According to a mean-field microkinetic model on optB88-vdW//rev-vdW-DF2 (worse than guessing on published processes), thermal ALD of iridium on Ir(111) with IrH(CO)4 as the precursor, followed by O3 and then H2 (doses: 10 Pa for 2 s then 100 Pa for 10 s then 100 Pa for 10 s, with 5 s purges) (remark: this model missed its lab check; the model has no sink for the precursor's carbon, so any that stays limits growth; saturation is unsure, as dense layers rebuild the surface; unlimited, CVD-like growth from an endless supply of gas; the outcome rests on a by-product's vapour pressure, which is very unsure) has a net Ir GPC at 400 °C of 120000 atoms/nm².
According to a mean-field microkinetic model on r2SCAN+rVV10//rev-vdW-DF2 (worse than guessing on published processes), thermal IrSi ALD on IrSi(011) (Si termination, b < a < c) with IrF6 as the precursor and Si2Cl6 followed by H2 as co-reactants (doses: 10 Pa for 2 s then 100 Pa for 10 s then 100 Pa for 10 s, with 5 s purges) (remark: this model missed its lab check; saturation is unsure, as dense layers rebuild the surface; no growth of IrSi; that may be false, as this functional puts deposition too far uphill) has a net Ir GPC at 200 °C of 0.00 atoms/nm² and a net Si GPC at 200 °C of 0.00 atoms/nm².